RPBE//r²SCAN+rVV10 run on Cu (111), bare, inhibitor layer of HCOOH (bound by HCOOH → CHO2* + ½ H2), 1.48 nm² periodic slab model (remark: r2SCAN+rVV10 missed its lab check on layers' densities and losses) finished: areal density at saturation (limit: no sites left, or further molecules bound more than 0.5 eV less strongly than the first) = 5.4 molecules per nm²
rev-vdW-DF2//r²SCAN+rVV10 run on Mo (110), bare, inhibitor layer of (dimethylamino)dimethyl(octyl)silane (bound by SiMe2(nOct)(NMe2) → SiC12H28N* + ½ H2), 1.54 nm² periodic slab model (remark: r2SCAN+rVV10 missed its lab check on layers' densities and losses) finished: areal density at saturation (limit: no sites left, or further molecules bound more than 1.7 eV less strongly than the first) = 2.6 molecules per nm²